Simulation summary

According to r2SCAN, CoNiSi (No. 62) (remark: the magnetic order is undecided) has a largest site-resolved magnetic moment of 1.16 μ_B, a saturation magnetization of 0.46 T, a magnitude of the spin polarisation P at the Fermi energy of 1 % and a min(E_non-FM) − E_FM of 0.0 meV per magnetic atom.